Calculations on the second activated complex formed as H3PO4 splits the indium–nitrogen bond of InF2(H2O)-NHIn(OH)2(H2O) (a cluster mimicking InN) in aqueous solution (3 further explicit waters, etchant at 1 mol/L, a path on which the metal first binds the new group; at this point: In-N breaks and H transfer) with B3LYP-D4/C-PCM yield a distance between the central In and the leaving N of 3.024 Å and an absolute value of the imaginary frequency of 157 cm^-1. With B3LYP-D4/C-PCM, we obtain for TS3 (In(OH)2(H2O)-NH2 + H3PO4, In–N cleavage path, InN cluster model, aq.) (3 further explicit waters, etchant at 1 mol/L, a path on which the metal first binds the new group; at this point: In-N breaks) a distance between the central In and the leaving N of 2.899 Å and an absolute value of the imaginary frequency of 164 cm^-1.